HSE06 gives CoAg2Cu3Sn6 [P3m1] (remark: doubtful: it includes the strain energy of another functional's geometry) a formation energy of 0.1 eV per atom.
PBEsol gives PdAgZnAl [P4̄3m, #215] a formation energy of -0.4 eV per atom.
OFR2 gives MnF₃ [Pm3̄m, #221] (ferromagnetic) (remark: doubtful: it includes the strain energy of another functional's geometry) a formation energy of -2.5 eV per atom. In experiments on MnF3 (C2/c), the formation enthalpy is -1071 kJ/mol, or -2.775 eV/atom (298.15 K).
r²SCAN+rVV10 gives FeNiCl₆ [P3̄1m, #162] a formation energy of -0.9 eV per atom.
HSE06 gives Mg₂CuAlTe₄ [I4̄2m, #121] a formation energy of -0.8 eV per atom.
rSCAN gives La₂NAs [P4/nmm, #129] (remark: doubtful: it includes the strain energy of another functional's geometry) a formation energy of -1.6 eV per atom.
SCAN predicts that ordered W₀.₅Mo₀.₅NbAs₂ [Pmm2, #25] (remark: doubtful: it includes the strain energy of another functional's geometry) has a formation energy of -0.4 eV per atom.
PBEsol gives C4Se6 [P21/c] (remark: doubtful: it includes the strain energy of another functional's geometry) a formation energy of 0.6 eV per atom.
HSE06 gives RhPt₆Ag₃ [P3m1, #156] (remark: doubtful) a formation energy of 0.0 eV per atom.
TM gives AgPS [Pnma, #62] (remark: doubtful: it includes the strain energy of another functional's geometry) a formation energy of 0.0 eV per atom.
TPSS predicts that GaAl3P3As [R3m] has a formation energy of -0.5 eV per atom.
vdW-DF3-opt1 predicts that WPt₇ [I4/mmm, #139] has a formation energy of -0.2 eV per atom.
r²SCAN+rVV10 gives Sb₂Se₂S [R3m, #160] a formation energy of -0.3 eV per atom.
PBEsol gives Sr₂ZrSnO₆ [P2₁/c, #14] a formation energy of -2.9 eV per atom.
r²SCAN+D3(BJ) predicts that ordered Mg₀.₅Zn₀.₅CaO₂ [Pmm2, #25] has a formation energy of -2.6 eV per atom.
HSE06 predicts that UNCl [P4/nmm] (remark: doubtful: it includes the strain energy of another functional's geometry) has a formation energy of -2.1 eV per atom.
PET-MAD-S 1.6 (machine-learned potential) predicts that Zr₃MoC₄ [R3̄m, #166] has a formation energy of -0.8 eV per atom.
PET-OMat-S (machine-learned potential) gives Au₂SnSb [Pmc2₁, #26] a formation energy of -0.1 eV per atom.
BEEF-vdW predicts that Li₄Au₃Sb [I4/mmm, #139] has a formation energy of -0.5 eV per atom.
SOGGA gives Sn₂Cd₃S₃Se₂ [R3m, #160] (remark: doubtful: it includes the strain energy of another functional's geometry) a formation energy of -0.4 eV per atom.
rVV10 gives MnCoPd₂ [C2/m, #12] (remark: doubtful: it includes the strain energy of another functional's geometry) a formation energy of 0.1 eV per atom.
LDA gives Cu₂ZnGeTe₄ [Ama2, #40] (remark: doubtful: it includes the strain energy of another functional's geometry) a formation energy of -0.1 eV per atom.
LDA predicts that W3MoMn8 [P3m1] (remark: doubtful: it includes the strain energy of another functional's geometry) has a formation energy of -0.1 eV per atom.
SOGGA11 predicts that PtIr₂NiGe₄ [Pm, #6] has a formation energy of -0.5 eV per atom.
r²SCAN+D3(BJ) predicts that ReWZr₂S₈ [P3m1, #156] has a formation energy of -1.1 eV per atom.
HSE06 predicts that CuIn₂BiSe₂ [I4̄m2, #119] has a formation energy of -0.3 eV per atom.
MS0 gives Nb₂Sn [I4/mmm, #139] a formation energy of -0.2 eV per atom.
r2SCAN gives Ta2CN [P4/mmm] a formation energy of -0.9 eV per atom.
MS0 predicts that ScTlS₂O₈ [P3̄m1, #164] (remark: doubtful: it includes the strain energy of another functional's geometry) has a formation energy of -2.0 eV per atom.
LDA predicts that Ta₃W₂Mo [Cmmm, #65] (remark: doubtful: it includes the strain energy of another functional's geometry) has a formation energy of -0.1 eV per atom.
HSE06 predicts that CuCN₂ [P6₃/mmc, #194] has a formation energy of 0.5 eV per atom.
PBEsol gives ZrNi₂Sb [Fm3̄m, #225] a formation energy of -0.5 eV per atom.